DFT results

Task: estimate the r²SCAN+rVV10 with HSE06 band edges result for tetragonal BaTe2(101) with a cubic TiN(100) overlayer (remark: this method failed a lab check: a barrier's change between two metals on one substrate).
Answer: n-type Schottky barrier 0.988 eV and p-type Schottky barrier 0.0914 eV